We ran AM05 on a neutral Br interstitial in CsMgBr3 (space group P63/mmc) (30-atom cell) and found that its net spin moment of the cell is 1 μB and its largest spin moment on one atom is 0.312 μB.
We ran HSE06 on melilite-type V2CoK2O7 and found that its calculated widest gap near the Fermi level is 3.782 eV, its calculated gap between filled and empty levels is 3.782 eV and its largest spin moment on one atom is 2.609 μB.
When a (100) slab of FeSrBa2O6 (space group I4/m, tetragonal) (5.9 Å thin film) is calculated with r2SCAN, the ionization potential is 4.03 eV.
When Sn3Ti3ZrHf2 (space group Amm2, orthorhombic) is calculated with BLYP, the calculated band gap is 0.00 eV.
We ran HSE06 on AgCuPd2La2Ca2 (space group Cm, monoclinic) and found that its density of states within about 0.4 eV of the Fermi level is 0.566 states/eV per atom, its shear modulus (Hill average) is 19.03 GPa, its Young's modulus (Hill average) is 50.52 GPa, its highest zone-centre vibration of the computed cell is 184.6 cm⁻¹, its energy of mixing from CaLaPdCu and CaLaPdAg in the Amm2 structure is 2.415 meV/atom and its Poisson's ratio (Hill average) is 0.327.
We ran N12 on the (100) surface of Tl2HgGeTe4 (space group I-42m) (4.2 Å film) and found that its ionization potential is 4.73 eV.
We ran HSE06+D3(BJ) on the Sn_Sc defect in ScSCl (space group Pmmn, orthorhombic) (1/8 substitution) and found that its calculated widest gap near the Fermi level is 1.165 eV, its calculated gap between filled and empty levels is 0.465 eV, its net spin moment of the cell is 1 μB and its largest spin moment on one atom is 0.303 μB.
We ran HSEsol on a (001) slab of TiO2 (space group Pnma, orthorhombic) (4.5 Å thin film) and found that its calculated smallest direct gap is 3.637 eV. When bulk TiO2 (anatase, I41/amd) is measured, the smallest direct gap is 3.5 eV.
We ran rVV10 on Na6TeSeH2 (space group Fm-3m, cubic) and found that its bulk modulus is 27 GPa.
We ran HSE06 on GaRh2V (space group I4/mmm, tetragonal) and found that its density of states within about 0.2 eV of the Fermi level is 0.300 states/eV per atom, its spin polarisation near the Fermi level is 15.25 % and its largest spin moment on one atom is 1.313 μB.
We ran r2SCAN on the Pt_Ir defect in Pd4IrMg5 (space group P4/mmm, tetragonal) (1/4 substitution) and found that its lattice constant a is 3.174 Å, its lattice constant c is 15.37 Å, its mean distance from the doped site to its 8 nearest neighbours is 2.707 Å and its change in volume per atom is 0.127 %.
We ran PBEsol on a neutral Zn vacancy (site 1 of 2) in Sr4Pd5Zn3 (space group P-6m2) (36-atom cell, from the pure elements) and found that its formation energy is 1.04 eV.
When the (100) surface of BaTiPt (space group P4/nmm) (11.3 Å film) is calculated with HSE06, the work function is 2.72 eV.
When an atomically thin sheet of CdI2-type CaI2 (1L) is calculated with r2SCAN+D3(BJ), the cleavage energy is 0.17 J/m2.
We ran HSE06 on a (110) slab of Zn4Pd5Pt4 (~14 Å thick, indexed on the ordered crystal's axes, outermost Pt replaced by Ni) and found that its density of states within about 0.2 eV of the Fermi level is 0.325 states/eV per atom and its spin polarisation near the Fermi level is -11.35 %.
When SnGeBi2Se5 (space group Cm, monoclinic) is calculated with LDA (remark: doubtful: it includes the strain energy of another functional's geometry), the formation energy is -0.23 eV/atom.